Relaxed structures from a DFT study of S on W's site at the 1/2⟨111⟩ 71° mixed dislocation in W (Im-3m)

They can include metastable forms and reference structures, such as a clean host or a free molecule. Learned potentials proposed many of the starting structures, and made any amorphous part.

The defect in the dipole's cell (SW608), relaxed in PBEsol with the first 411 atoms held:
609
Lattice="37.532 0 -0.4553 1.2473 31.2353 0.4388 0 0 8.1959" pbc="T T T"
W 36.922 8.81 -0.157
W 33.022 10.916 -0.154
W 36.726 13.341 -0.213
W 33.29 2.059 -0.055
W 29.279 4.149 -0.1
W 21.42 4.219 -0.142
W 37.208 4.397 -0.07
W 25.363 6.362 -0.116
W 33.159 6.452 -0.11
W 17.566 6.561 -0.118
W 29.231 8.595 -0.12
W 21.526 8.669 -0.101
W 25.385 10.83 -0.106
W 17.797 11.057 -0.054
W 37.399 0.061 0.01
W 13.908 8.953 -0.039
W 6.756 9.249 0.12
W 10.371 11.446 0.058
W 6.653 13.708 0.131
W 2.994 11.273 0.212
W 3.523 6.744 0.343
W 3.838 2.419 0.469
W 7.911 0.322 0.568
W 7.907 4.784 0.565
W 15.943 0.062 0.672
W 20.04 2.066 0.737
W 11.978 2.424 0.666
W 35.546 11.012 0.735
W 35.432 15.554 0.689
W 24.043 4.155 0.781
W 31.907 4.207 0.823
W 16.131 4.413 0.751
W 27.957 6.356 0.797
W 20.171 6.474 0.792
W 35.771 6.537 0.798
W 12.288 6.76 0.789
W 24.091 8.611 0.802
W 31.803 8.641 0.783
W 16.423 8.842 0.838
W 27.934 10.818 0.79
W 20.313 10.959 0.836
W 35.968 2.169 0.872
W 12.826 11.303 0.92
W 16.62 13.393 0.892
W 16.709 17.959 0.935
W 9.076 9.259 1.008
W 9.16 13.718 0.997
W 12.926 15.843 0.955
W 9.161 18.182 1.005
W 5.337 20.39 1.029
W 12.977 20.359 0.983
W 1.452 22.523 1.033
W 9.16 22.655 1.008
W 13.052 24.835 1.013
W 5.264 24.85 1.003
W 1.271 26.945 0.972
W 9.16 27.111 1.008
W 5.193 29.272 0.968
W 13.122 29.267 1.047
W 5.451 11.428 1.072
W 1.678 13.475 1.123
W 5.385 15.907 1.051
W 1.591 18.018 1.079
W 1.912 8.925 1.174
W 2.36 4.516 1.311
W 6.277 6.861 1.318
W 2.561 0.18 1.399
W 6.558 2.53 1.437
W 37.383 29.07 1.386
W 10.575 0.283 1.526
W 37.806 20.226 1.523
W 14.682 2.297 1.61
W 10.719 4.663 1.593
W 34.229 13.221 1.635
W 37.92 15.684 1.569
W 22.698 1.971 1.667
W 30.627 1.967 1.747
W 26.66 4.128 1.707
W 18.784 4.309 1.671
W 34.549 4.293 1.742
W 22.768 6.404 1.702
W 30.556 6.389 1.712
W 14.949 6.658 1.708
W 26.66 8.584 1.707
W 18.968 8.748 1.732
W 34.368 8.715 1.682
W 30.483 10.849 1.685
W 22.843 10.88 1.731
W 11.452 9.096 1.848
W 15.3 11.17 1.795
W 19.111 13.28 1.779
W 15.421 15.735 1.838
W 7.911 11.514 1.931
W 11.654 13.638 1.864
W 7.902 15.95 1.929
W 11.69 18.141 1.892
W 15.507 20.279 1.878
W 7.886 20.421 1.924
W 4.017 22.598 1.932
W 11.729 22.629 1.912
W 15.649 24.765 1.923
W 7.863 24.883 1.917
W 3.912 27.032 1.891
W 11.777 27.084 1.933
W 7.839 29.327 1.903
W 4.376 9.074 2.019
W 4.16 13.613 1.998
W 4.102 18.114 1.963
W 15.78 29.173 1.978
W 19.877 31.177 2.043
W 0.517 11.131 2.072
W 0.861 6.637 2.158
W 35.952 31.177 2.249
W 5.245 0.282 2.342
W 1.129 2.289 2.257
W 5.096 4.655 2.27
W 9.261 2.533 2.429
W 13.256 0.18 2.469
W 17.369 2.176 2.541
W 9.531 6.867 2.54
W 36.726 13.341 2.519
W 29.279 4.149 2.632
W 21.42 4.219 2.59
W 13.451 4.529 2.555
W 25.363 6.362 2.616
W 33.159 6.452 2.622
W 17.566 6.561 2.614
W 29.231 8.595 2.612
W 21.526 8.669 2.631
W 36.922 8.81 2.575
W 25.385 10.83 2.626
W 33.022 10.916 2.578
W 37.399 0.061 2.742
W 33.29 2.059 2.677
W 37.208 4.397 2.662
W 13.908 8.953 2.693
W 17.797 11.057 2.678
W 14.137 13.515 2.74
W 17.91 15.619 2.723
W 10.371 11.446 2.79
W 10.42 15.925 2.807
W 14.206 18.062 2.78
W 6.628 18.173 2.849
W 10.435 20.409 2.82
W 6.588 22.644 2.835
W 14.294 22.57 2.815
W 2.66 24.786 2.824
W 10.456 24.877 2.831
W 6.541 27.09 2.815
W 2.529 29.18 2.769
W 10.478 29.326 2.844
W 6.756 9.249 2.852
W 2.994 11.273 2.944
W 6.653 13.708 2.863
W 2.88 15.809 2.904
W 2.798 20.323 2.869
W 14.401 27.02 2.856
W 3.523 6.744 3.075
W 3.838 2.419 3.201
W 7.911 0.322 3.3
W 7.907 4.784 3.297
W 15.943 0.062 3.404
W 11.978 2.424 3.398
W 35.432 15.554 3.421
W 20.04 2.066 3.469
W 24.043 4.155 3.513
W 16.131 4.413 3.483
W 27.957 6.356 3.529
W 20.171 6.474 3.524
W 35.771 6.537 3.53
W 12.288 6.76 3.521
W 24.091 8.611 3.534
W 31.803 8.641 3.515
W 27.934 10.818 3.522
W 35.546 11.012 3.467
W 35.968 2.169 3.604
W 31.907 4.207 3.555
W 16.423 8.842 3.57
W 20.313 10.959 3.568
W 16.62 13.393 3.624
W 9.076 9.259 3.741
W 12.826 11.303 3.652
W 9.16 13.718 3.729
W 12.926 15.843 3.687
W 16.709 17.959 3.667
W 9.161 18.182 3.737
W 12.977 20.359 3.715
W 9.16 22.655 3.74
W 13.052 24.835 3.745
W 5.264 24.85 3.735
W 1.271 26.945 3.704
W 9.16 27.111 3.74
W 5.193 29.272 3.7
W 5.451 11.428 3.804
W 5.385 15.907 3.783
W 1.591 18.018 3.811
W 5.337 20.39 3.761
W 1.452 22.523 3.765
W 13.122 29.267 3.779
W 1.912 8.925 3.906
W 1.678 13.475 3.855
W 2.36 4.516 4.043
W 6.277 6.861 4.05
W 2.561 0.18 4.131
W 37.383 29.07 4.118
W 6.558 2.53 4.169
W 10.576 0.283 4.258
W 14.682 2.297 4.342
W 10.719 4.663 4.325
W 37.92 15.684 4.301
W 37.806 20.226 4.255
W 22.698 1.971 4.399
W 26.66 4.128 4.439
W 18.784 4.309 4.403
W 22.768 6.404 4.434
W 30.556 6.389 4.444
W 14.949 6.658 4.44
W 26.66 8.584 4.439
W 34.368 8.715 4.414
W 30.483 10.849 4.417
W 34.229 13.221 4.367
W 30.627 1.967 4.479
W 34.549 4.293 4.474
W 18.968 8.748 4.464
W 22.843 10.88 4.463
W 15.3 11.17 4.526
W 19.111 13.28 4.511
W 11.452 9.096 4.58
W 11.655 13.638 4.596
W 15.421 15.735 4.57
W 11.69 18.141 4.624
W 15.507 20.279 4.61
W 11.729 22.629 4.644
W 7.863 24.883 4.649
W 3.912 27.032 4.623
W 7.839 29.327 4.635
W 7.911 11.514 4.663
W 4.16 13.613 4.73
W 7.902 15.95 4.661
W 4.102 18.114 4.695
W 7.886 20.421 4.656
W 4.017 22.598 4.664
W 15.649 24.765 4.655
W 11.777 27.084 4.665
W 15.78 29.173 4.71
W 4.376 9.074 4.751
W 0.517 11.131 4.804
W 19.877 31.177 4.775
W 0.861 6.637 4.89
W 1.129 2.289 4.989
W 5.096 4.655 5.002
W 35.952 31.177 4.981
W 5.245 0.282 5.074
W 13.256 0.18 5.201
W 9.261 2.533 5.161
W 17.369 2.176 5.273
W 21.42 4.219 5.322
W 13.451 4.529 5.287
W 25.363 6.362 5.348
W 17.566 6.561 5.346
W 9.53 6.866 5.272
W 29.231 8.595 5.344
W 36.922 8.81 5.307
W 33.022 10.916 5.31
W 36.726 13.341 5.251
W 33.29 2.059 5.409
W 29.279 4.149 5.364
W 37.207 4.397 5.394
W 33.159 6.452 5.354
W 21.526 8.669 5.363
W 13.908 8.953 5.425
W 25.385 10.83 5.358
W 17.797 11.057 5.41
W 37.399 0.061 5.474
W 10.371 11.446 5.522
W 14.137 13.515 5.472
W 17.91 15.619 5.455
W 10.42 15.925 5.539
W 14.206 18.062 5.511
W 14.294 22.57 5.547
W 6.541 27.09 5.547
W 2.529 29.18 5.501
W 6.756 9.249 5.584
W 6.653 13.708 5.595
W 2.88 15.809 5.636
W 6.628 18.173 5.581
W 2.798 20.323 5.601
W 10.435 20.409 5.552
W 6.588 22.644 5.567
W 2.66 24.786 5.556
W 10.456 24.877 5.563
W 14.401 27.02 5.588
W 10.478 29.326 5.576
W 2.994 11.273 5.676
W 3.523 6.744 5.807
W 3.838 2.419 5.933
W 7.911 0.322 6.032
W 7.907 4.784 6.029
W 15.943 0.062 6.136
W 11.978 2.424 6.13
W 20.04 2.066 6.201
W 24.043 4.155 6.245
W 16.131 4.413 6.215
W 31.803 8.641 6.246
W 35.546 11.012 6.199
W 35.432 15.554 6.153
W 35.968 2.169 6.336
W 31.907 4.207 6.287
W 27.957 6.356 6.261
W 20.171 6.474 6.256
W 35.771 6.537 6.262
W 12.288 6.76 6.253
W 24.091 8.611 6.266
W 16.423 8.842 6.302
W 27.934 10.818 6.254
W 20.313 10.959 6.3
W 12.826 11.303 6.384
W 16.62 13.393 6.356
W 12.926 15.843 6.419
W 16.709 17.959 6.399
W 12.977 20.359 6.447
W 1.271 26.945 6.436
W 5.193 29.272 6.432
W 9.076 9.26 6.472
W 5.451 11.428 6.536
W 9.16 13.718 6.46
W 5.385 15.907 6.515
W 1.591 18.018 6.543
W 9.161 18.182 6.469
W 5.337 20.39 6.493
W 1.452 22.523 6.497
W 9.16 22.655 6.472
W 13.052 24.835 6.477
W 5.264 24.85 6.467
W 9.16 27.111 6.472
W 13.122 29.267 6.511
W 1.912 8.925 6.638
W 1.678 13.475 6.587
W 2.36 4.516 6.775
W 6.277 6.861 6.782
W 2.561 0.18 6.863
W 6.558 2.53 6.901
W 37.383 29.07 6.85
W 10.575 0.283 6.99
W 37.92 15.684 7.033
W 37.806 20.226 6.987
W 22.698 1.971 7.132
W 14.682 2.297 7.074
W 18.784 4.309 7.135
W 10.719 4.663 7.057
W 34.368 8.715 7.146
W 30.483 10.849 7.149
W 34.229 13.221 7.099
W 30.627 1.967 7.211
W 26.66 4.128 7.171
W 34.549 4.293 7.206
W 22.768 6.404 7.166
W 30.556 6.389 7.176
W 14.949 6.658 7.172
W 26.66 8.584 7.171
W 18.968 8.748 7.196
W 22.843 10.88 7.195
W 19.111 13.28 7.243
W 11.452 9.096 7.312
W 15.3 11.17 7.259
W 11.654 13.638 7.328
W 15.421 15.735 7.302
W 15.507 20.279 7.342
W 7.911 11.514 7.395
W 7.902 15.95 7.393
W 4.102 18.114 7.427
W 11.69 18.141 7.356
W 7.886 20.421 7.388
W 4.017 22.598 7.396
W 11.729 22.629 7.376
W 15.649 24.765 7.387
W 7.863 24.883 7.381
W 3.912 27.032 7.355
W 11.777 27.084 7.397
W 15.78 29.173 7.442
W 7.839 29.327 7.367
W 4.376 9.074 7.483
W 0.517 11.131 7.536
W 4.16 13.613 7.462
W 19.877 31.177 7.507
W 0.861 6.637 7.622
W 1.129 2.289 7.721
W 5.096 4.655 7.734
W 35.952 31.177 7.713
W 5.245 0.282 7.806
W 13.256 0.18 7.933
W 9.261 2.532 7.893
W 17.369 2.176 8.005
W 13.451 4.529 8.019
W 9.531 6.866 8.004
W 14.137 13.515 8.204
W 17.91 15.619 8.187
W 14.206 18.062 8.244
W 2.529 29.18 8.234
W 10.42 15.925 8.271
W 6.628 18.173 8.313
W 2.798 20.323 8.333
W 10.435 20.409 8.284
W 6.588 22.644 8.299
W 14.294 22.57 8.279
W 2.66 24.786 8.288
W 10.456 24.877 8.295
W 14.401 27.02 8.32
W 6.541 27.09 8.279
W 10.478 29.326 8.308
W 2.88 15.809 8.368
W 25.342 1.913 -0.13
W 29.193 13.065 -0.136
W 21.613 13.176 -0.066
W 26.348 24.309 0.156
W 22.383 26.7 0.162
W 22.565 31.057 0.244
W 26.565 28.698 0.282
W 30.575 30.958 0.37
W 30.728 26.589 0.45
W 34.692 28.95 0.456
W 35.291 20.114 0.639
W 34.954 24.6 0.552
W 31.655 17.633 0.714
W 31.366 22.182 0.663
W 27.98 1.912 0.81
W 24.129 13.095 0.822
W 31.718 13.127 0.75
W 27.919 15.283 0.785
W 24.174 17.608 0.845
W 27.879 19.706 0.785
W 20.399 15.505 0.877
W 20.527 20.07 0.922
W 24.376 22.119 0.908
W 16.857 22.491 0.983
W 20.885 24.576 1.009
W 17.041 26.928 1.044
W 25.122 26.556 1.112
W 21.145 28.937 1.106
W 25.246 30.954 1.187
W 29.264 28.709 1.276
W 33.26 31.06 1.315
W 29.539 24.365 1.393
W 33.459 26.722 1.4
W 33.874 22.319 1.526
W 37.578 24.699 1.46
W 34.136 17.77 1.589
W 30.346 19.823 1.625
W 26.659 13.055 1.71
W 30.435 15.333 1.66
W 26.662 17.506 1.72
W 26.724 21.967 1.711
W 22.891 15.392 1.76
W 19.202 17.847 1.823
W 22.99 19.926 1.804
W 19.41 22.396 1.879
W 23.543 24.471 1.939
W 19.697 26.822 1.964
W 23.847 28.811 2.046
W 27.917 26.45 2.133
W 27.91 30.916 2.144
W 31.983 28.823 2.244
W 36.144 26.841 2.328
W 36.419 22.427 2.411
W 32.296 24.492 2.368
W 32.94 15.434 2.54
W 36.623 17.9 2.471
W 32.807 19.976 2.493
W 25.342 1.913 2.601
W 29.192 13.064 2.596
W 25.395 15.307 2.638
W 29.164 17.53 2.581
W 29.036 21.981 2.574
W 21.613 13.177 2.666
W 21.688 17.723 2.709
W 25.442 19.774 2.661
W 18.028 20.185 2.771
W 21.923 22.282 2.763
W 18.263 24.675 2.835
W 26.289 24.364 2.891
W 22.384 26.7 2.896
W 18.454 29.061 2.906
W 26.561 28.703 3.012
W 22.566 31.057 2.976
W 30.576 30.959 3.102
W 30.726 26.581 3.173
W 34.692 28.95 3.187
W 34.956 24.6 3.283
W 31.651 17.631 3.446
W 35.293 20.112 3.37
W 31.413 22.168 3.411
W 27.98 1.912 3.543
W 31.718 13.127 3.483
W 27.921 15.285 3.519
W 27.901 19.704 3.514
W 24.129 13.095 3.555
W 20.398 15.505 3.61
W 24.166 17.593 3.582
W 24.355 22.12 3.62
W 20.527 20.071 3.658
W 16.86 22.491 3.716
W 20.883 24.574 3.743
W 25.103 26.576 3.842
W 17.041 26.928 3.777
W 21.143 28.938 3.838
W 25.246 30.956 3.919
W 29.265 28.71 4.003
W 33.26 31.06 4.047
W 29.552 24.373 4.13
W 33.461 26.723 4.132
W 37.579 24.699 4.191
W 34.136 17.769 4.32
W 33.89 22.315 4.264
W 26.659 13.055 4.441
W 30.437 15.332 4.393
W 26.656 17.499 4.445
W 30.358 19.819 4.365
W 26.727 21.964 4.406
W 22.892 15.391 4.493
W 22.999 19.936 4.54
W 19.202 17.849 4.555
W 19.418 22.396 4.616
W 23.552 24.455 4.679
W 19.697 26.823 4.697
W 23.846 28.814 4.781
W 27.929 26.46 4.873
W 27.911 30.918 4.876
W 31.982 28.822 4.975
W 36.422 22.427 5.144
W 32.302 24.492 5.095
W 36.144 26.84 5.06
W 36.623 17.899 5.203
W 32.811 19.974 5.23
W 25.341 1.913 5.334
W 29.193 13.065 5.329
W 32.939 15.435 5.273
W 29.153 17.543 5.319
W 29.043 21.967 5.301
W 21.613 13.177 5.399
W 25.399 15.305 5.372
W 21.684 17.723 5.441
W 25.448 19.743 5.389
W 18.03 20.186 5.503
W 21.967 22.288 5.51
W 26.287 24.437 5.586
W 18.264 24.674 5.566
W 22.384 26.7 5.628
W 18.454 29.06 5.638
W 26.563 28.709 5.744
W 22.566 31.056 5.709
W 30.575 30.958 5.834
W 30.736 26.59 5.903
W 34.692 28.951 5.919
W 34.956 24.6 6.018
W 35.294 20.111 6.104
W 31.719 13.125 6.215
W 27.918 15.286 6.25
W 31.65 17.637 6.178
W 27.885 19.715 6.247
W 31.406 22.17 6.152
W 27.98 1.912 6.275
W 24.129 13.095 6.287
W 20.398 15.505 6.342
W 24.161 17.586 6.314
W 20.536 20.074 6.39
W 24.568 22.141 6.411
W 16.859 22.491 6.447
W 20.891 24.575 6.474
W 17.04 26.928 6.508
W 25.112 26.578 6.591
W 21.143 28.938 6.569
W 29.265 28.707 6.74
W 25.247 30.956 6.652
S 26.897 22.44 6.807
W 33.259 31.06 6.779
W 29.623 24.37 6.868
W 37.579 24.699 6.923
W 33.461 26.723 6.865
W 33.886 22.318 6.997
W 30.434 15.336 7.122
W 34.135 17.771 7.054
W 30.339 19.824 7.104
W 26.659 13.055 7.174
W 22.893 15.394 7.228
W 26.657 17.512 7.183
W 19.203 17.849 7.286
W 23.017 19.947 7.262
W 19.415 22.397 7.343
W 23.563 24.461 7.399
W 19.699 26.821 7.428
W 23.847 28.811 7.515
W 27.934 26.449 7.599
W 27.91 30.916 7.608
W 31.984 28.823 7.708
W 32.292 24.494 7.833
W 36.144 26.841 7.793
W 36.623 17.9 7.935
W 36.421 22.427 7.877
W 32.939 15.435 8.003
W 29.163 17.527 8.047
W 32.801 19.981 7.96
W 28.861 22.001 8.014
W 25.4 15.31 8.104
W 25.455 19.797 8.12
W 21.687 17.725 8.171
W 18.028 20.184 8.234
W 21.943 22.286 8.218
W 18.262 24.676 8.298
W 18.455 29.061 8.37
